r²SCAN+rVV10 predicts that Ti3NbP5 (space group C2/m) has a density of 4.29 g/cm³, an energy above competing phases of 206 meV/atom, a cohesive energy of 5.31 eV/atom and a states at Fermi level of 0.59 per eV per atom.